First-principles data

crystal	case	method	remark	result
W(100) without adsorbates	one impact of a neutral 15 eV He atom, normal incidence, impact parameters 1.45 Å to top-layer W and 1.35 Å to W at depth 1.5 Å, slab at 0 K, depth measured from the topmost host atom, positive inward	r²SCAN molecular dynamics	one trajectory, not a mean	instantaneous separation r between the projectile and its nearest neighbour at 243.2 fs 1.65 angstrom
Cl-terminated Si(100)-(2×1) (one Cl per dimer atom)	one impact of a neutral 15 eV Ar atom, incident along the normal, aimed at a point 0.1 Å from the highest atom, which is Cl, on a line that passes 0.10 Å from Cl 1.9 Å above the top and 0.67 Å from Si at the top, slab at 0 K, depths below the host's highest atom, negative above it	r²SCAN molecular dynamics	one trajectory, not a mean	instantaneous separation r between the projectile and its nearest neighbour at 103.6 fs 3.91 angstrom; instantaneous separation r between the projectile and its nearest neighbour at 145.6 fs 4.02 angstrom
clean monoclinic HfO2(-111) surface	one impact of a neutral 25 eV H atom, incidence ⊥ surface, O 0.80 Å off the incident axis at depth 1.2 Å, Hf 1.59 Å off it at depth 1.2 Å, slab T = 0 K, depth from the top host atom (+ below, − above)	r²SCAN molecular dynamics	one trajectory, not a mean	instantaneous separation r between the projectile and its nearest neighbour at 0.1 fs 3.15 angstrom; instantaneous separation r between the projectile and its nearest neighbour at 1 fs 2.76 angstrom; instantaneous separation r between the projectile and its nearest neighbour at 1.9 fs 2.22 angstrom; instantaneous separation r between the projectile and its nearest neighbour at 2.9 fs 1.65 angstrom; instantaneous separation r between the projectile and its nearest neighbour at 3.8 fs 1.14 angstrom; instantaneous separation r between the projectile and its nearest neighbour at 4.7 fs 0.83 angstrom
Pt(111) without adsorbates	one impact of a neutral 4 eV Xe atom, incidence angle 45° from the surface normal, impact parameters 1.17 and 1.94 Å to two top-layer Pt atoms, slab at 0 K, depth measured from the topmost host atom, positive inward	r²SCAN molecular dynamics	one trajectory, not a mean	instantaneous separation r between the projectile and its nearest neighbour at 149.3 fs 2.30 angstrom; instantaneous separation r between the projectile and its nearest neighbour at 179.3 fs 2.59 angstrom; instantaneous separation r between the projectile and its nearest neighbour at 215.3 fs 3.15 angstrom; instantaneous separation r between the projectile and its nearest neighbour at 251.3 fs 3.49 angstrom; instantaneous separation r between the projectile and its nearest neighbour at 323.3 fs 4.05 angstrom; instantaneous separation r between the projectile and its nearest neighbour at 359.3 fs 4.47 angstrom